Simulation summary

Q: What does r2SCAN+rVV10 give for a Br atom (bonded to 4 Cu of the surface) of reacted HBr (split into Br (on Cu) and H (on Cu)) on bare Cu(100) surface (coverage 0.99 per nm²) (remark: other products may be lower)?
A: The distance from adsorbate Br to the bonded surface Cu atom is 2.57 Å and the height above the topmost non-hydrogen atom of the adsorbate-free surface is 1.9 Å.